DFT results

Ta5Ga2Si (I4/mcm) | r²SCAN | volume: 16 A^3/atom
cobalt disilicide (111)/1L MoSSe (S side down) junction | r²SCAN+rVV10 with HSE06 band edges (remark: this method failed a lab check: a barrier's change between two contacts, against spectra) | n-SBH: 0.758 eV | p-SBH: 1.19 eV
C2/c Y2SiO5(11-1) on Pnma SrCaGe(001) | r²SCAN+rVV10 with HSE06 band edges | valence band step from the substrate to the film: -5.26 eV | conduction band step from the substrate to the film: 0.446 eV
2D heterostructure tungsten sulfoselenide/MoTeS | r²SCAN+rVV10 | binding energy between the layers: 17.7 meV/Å² | interlayer distance: 3.38 Å | interface dipole Δ: -0.0515 eV
barium calcium tungstate (112) deposited on copper indium diselenide (110) | r²SCAN+rVV10 | W_sep: 0.788 J/m^2 | smallest cross-interface atomic separation: 1.93 Å | interface dipole Δ: -1.17 eV
film of rhenium on Ga2AsSb(001) | r²SCAN with HSE06 band edges (remark: this method failed a lab check: a barrier's change between two contacts on one III–V crystal; this method failed a lab check: a barrier's change between two nitrides or other such compounds on Si or Ge) | n-SBH: 0.131 eV | p-SBH: 0.280 eV
Ni2PtSi (I4/mcm, no. 140) | r²SCAN | magnetization M: 0.0 μB/atom
2D heterostructure Mo0.5W0.5Te2/tungsten diselenide | r²SCAN+rVV10 | binding energy between the layers: 17.4 meV/Å² | interlayer distance: 3.73 Å | interface dipole Δ: -0.0469 eV
silver(100) deposited on magnesium orthosilicate (101), coincidence cell 2 | r²SCAN+rVV10 (remark: this method failed a lab check: work of separation) | W_sep: 0.982 J/m^2
rubidium chloride (100) deposited on ferroelectric orthorhombic zirconia(100) | r²SCAN+rVV10 | W_sep: 0.393 J/m^2 | smallest cross-interface atomic separation: 2.71 Å | interface dipole Δ: -1.56 eV
F-43m ZnSe(110) on Fd-3m Si(110) | r²SCAN+rVV10 with HSE06 band edges | valence band step from the substrate to the film: -0.966 eV | conduction band step from the substrate to the film: 0.259 eV [experiment: the interface of Si with ZnSe: valence band offset = 1.25 eV (in size, amorphous Si on cleaved ZnSe, photoemission), conduction band offset = 0.22 eV (in size, amorphous Si on cleaved ZnSe, photoemission)]
calcium orthostannate (111) covered by nickel monoboride (010) | r²SCAN+rVV10 with HSE06 band edges (remark: this method failed a lab check: a barrier's change between two metals on one substrate) | n-SBH: 1.56 eV | p-SBH: 2.92 eV